DFT results

Formula	Space group	Case	Functional	Remark	Result
USrO4	R-3m	-	DFT-r2SCAN	without LO-TO splitting	highest phonon wavenumber at q = 0 (without LO–TO splitting) 688 cm-1
Cu2ZnSiS2Se2	Fmm2, no. 42	pressure: 12 GPa	DFT-r2SCAN	doubtful	electron effective mass m* 0.23 m_0
CaFeNiSi2	I-4m2	-3% biaxial strain in the (001) plane, other dimensions held	DFT-r2SCAN	-	average nearest-neighbor distance ⟨d_NN⟩ 2.378 Å; shortest center-to-vertex distance in the Si coordination polyhedron 2.234 Å; distance from silicon to the furthest atom in its first coordination sphere 2.559 Å
A15 Mo3Pt	-	-	DFT-r2SCAN	doubtful	N(E) within ~0.2 eV of E_F 0.877 states/eV per atom